{"compound": "K4AgCl5 (100)", "space_group": "I4, tetragonal", "system": "9.5 Å thick film", "method": "N12-SX", "computed Eg (direct) [eV]": 4.662}
{"compound": "Na2CdSnS4 (100)", "space_group": "I-4, tetragonal", "system": "9.7 Å thick film", "method": "HSE06", "computed band gap [eV]": 3.03}
{"compound": "CdHg5Te6", "space_group": "P3m1", "system": "neutral Hg vacancy (site 1 of 5), 36-atom cell, from the pure elements", "method": "HSE06", "remark": "doubtful: it includes the strain energy of another functional's geometry", "defect formation energy [eV]": 2.32}
{"compound": "ScTl2InBr6", "space_group": "R3, rhombohedral", "system": "sulfur dopant on a bromine site (S(Br)) (site 2 of 2), substitution level 1/18", "method": "HSE06", "remark": "doubtful: a label or description may not fit the structure that was computed", "mean nearest-neighbor distance dNN of the dopant site [Å]": 2.484}
{"compound": "vysotskite (palladium sulfide)", "space_group": "P4_2/m, tetragonal", "experiment": "band gap 1.6 eV", "method": "HSEsol", "computed band gap [eV]": 0.80}
{"compound": "MgYCu4", "space_group": "F-43m, cubic", "method": "r2SCAN-L", "DOS within ~0.4 eV of EF [states/eV per atom]": 0.448}
{"compound": "Y5P4Sb", "space_group": "R-3m", "method": "r²SCAN", "length of lattice vector a [Å]": 4.063, "c [Å]": 50.70}
{"compound": "perovskite NaOsO3 (100)", "system": "10.7 Å thick film", "method": "vdW-DF-cx", "remark": "doubtful: it includes the strain energy of another functional's geometry", "surface formation energy [J m-2]": 1.40}
{"compound": "In2GaPAs2", "space_group": "Pm, monoclinic", "method": "r²SCAN", "length of lattice vector a [Å]": 7.213, "lattice constant b [Å]": 4.168, "c [Å]": 10.24}
{"compound": "MgCd2Zn3S6", "space_group": "P3m1, trigonal", "system": "arsenic dopant on a sulfur site (As(S)) (site 3 of 6), substitution level 1/24", "method": "r²SCAN", "remark": "doubtful: the moment doesn't fit the electron count, so bands are partly filled on this k-mesh", "computed width of the largest electronic gap close to EF [eV]": 1.040, "computed energy gap between occupied and unoccupied states [eV]": 0.000}
{"compound": "ordered In0.625Ga0.375Sb", "space_group": "P1, triclinic", "system": "neutral antisite gallium on the indium sublattice (Ga(In)) (site 4 of 5), 32 atoms per supercell", "method": "r²SCAN", "mean outward relaxation of the nearest neighbours around the defect [Å]": -0.133, "maximum host-atom displacement Δr_max [Å]": 0.144}
{"compound": "InGa5Se2S4", "space_group": "Cm, monoclinic", "system": "chlorine dopant on a selenium site (Cl(Se)) (site 2 of 2), substitution level 1/6", "method": "r2SCAN+D4", "remark": "doubtful: it includes the strain energy of another functional's geometry", "substitution energy [eV]": 1.16}
{"compound": "Y3PtIn3Sn2", "space_group": "P-62m, hexagonal", "method": "r²SCAN", "formation energy per atom [eV per atom]": -0.80}
{"compound": "Au3Bi5Sb", "space_group": "P31m", "system": "(10-10) surface, 17.6 Å film", "method": "PET-OMat-S (machine-learned potential)", "surface formation energy [J m-2]": 0.39}
{"compound": "scheelite-type barium tungstate", "system": "scandium dopant on a barium site (Sc(Ba)), substitution level 1/8", "method": "MN15", "computed width of the largest electronic gap close to EF [eV]": 4.101, "computed energy gap between occupied and unoccupied states [eV]": 2.921, "total spin magnetic moment of the cell [μB]": 1, "highest spin magnetic moment among all atomic sites [μB]": 0.669}
{"compound": "TaPd2", "space_group": "I4/mmm", "system": "(001) surface, 8.4 Å film", "method": "LDA", "remark": "doubtful: it includes the strain energy of another functional's geometry", "surface formation energy [J m-2]": 2.53}
{"compound": "Sc3C (11-20)", "space_group": "R-3m, rhombohedral", "system": "9.8 Å thick film", "method": "HSE06", "remark": "doubtful: it includes the strain energy of another functional's geometry", "surface formation energy [J m-2]": 1.53}
{"compound": "Zr4AuGa", "space_group": "P4/mcc, tetragonal", "method": "r2SCAN+D3(BJ)-ATM", "DOS within ~0.4 eV of EF [states/eV per atom]": 1.097}
{"compound": "Sb2AsTe2", "space_group": "C2/m, monoclinic", "method": "vdW-DF2", "DOS within ~0.4 eV of EF [states/eV per atom]": 0.238}
{"compound": "plutonium oxybromide (PuOBr)", "space_group": "P4/nmm, tetragonal", "system": "(100) surface, 8.1 Å thick film", "method": "PBEsol", "surface formation energy [J m-2]": 0.71}
{"compound": "VPd", "space_group": "Pnma, orthorhombic", "method": "PBEsol", "average volume per atom [Å^3/atom]": 13.7}
{"compound": "γ-MnO2", "space_group": "C2/m", "system": "(001) surface, 19.6 Å film", "method": "HISS", "remark": "not the ground state", "highest spin magnetic moment among all atomic sites [μB]": 2.799}
{"compound": "ordered Sn0.1875Ge0.4375Si0.375", "space_group": "Cm, monoclinic", "system": "phosphorus dopant on a germanium site (P(Ge)) (site 2 of 7), substitution level 1/14", "method": "r2SCAN+SOC", "remark": "doubtful: it includes the strain energy of another functional's geometry", "substitution energy [eV]": 0.34}
{"compound": "ordered Na0.5Li0.5BeAs (11-20)", "space_group": "P-3m1, trigonal", "system": "9.5 Å thick film", "method": "r²SCAN", "IP [eV]": 4.61}
{"compound": "MoVS3Se", "space_group": "Pmm2, orthorhombic", "method": "LDA", "DOS within ~0.4 eV of EF [states/eV per atom]": 0.545}
{"compound": "Ag2SiTe3", "space_group": "Cmc2_1, orthorhombic", "method": "HSE06", "computed band gap [eV]": 1.32}
{"compound": "iridium tetrafluoride (IrF4)", "space_group": "Fdd2, orthorhombic", "system": "(010) surface, 11.9 Å thick film", "method": "HSE06", "average nearest-neighbor distance ⟨dNN⟩ [Å]": 1.871, "slab thickness between the outermost nuclei [Å]": 13.59, "shortest interatomic distance d_min [Å]": 1.819}
{"compound": "Rb2VCl4Br2", "space_group": "I4/mmm, tetragonal", "system": "strontium dopant on a rubidium site (Sr(Rb)), substitution level 1/8", "method": "PBEsol", "DOS within ~0.4 eV of EF [states/eV per atom]": 0.437, "spin polarization near EF [%]": 99.73, "total spin magnetic moment of the cell [μB]": 5, "highest spin magnetic moment among all atomic sites [μB]": 1.261}
{"compound": "L12 PtNi3", "space_group": "Pm-3m, cubic", "system": "molybdenum dopant on a platinum site (Mo(Pt)), substitution level 1/8", "method": "r2SCAN+rVV10", "substitution energy [eV]": 1.05}
{"compound": "Ag6Au2Al", "space_group": "Immm, orthorhombic", "method": "AM05", "remark": "doubtful: it includes the strain energy of another functional's geometry", "formation energy referenced to the I4/mmm phases of Ag8Al and Au8Al [meV per atom]": -30.39}
{"compound": "KCuH2", "space_group": "C2/m, monoclinic", "system": "neutral copper vacancy (V(Cu)), 32 atoms per supercell", "method": "r²SCAN", "remark": "doubtful", "total spin magnetic moment of the cell [μB]": 0.324, "highest spin magnetic moment among all atomic sites [μB]": 0.075}
{"compound": "BaLaCuS2Se", "space_group": "Cmcm, orthorhombic", "system": "neutral barium vacancy (V(Ba)), 36 atoms per supercell", "method": "DD-RSH-CAM", "total spin magnetic moment of the cell [μB]": 2, "highest spin magnetic moment among all atomic sites [μB]": 0.830}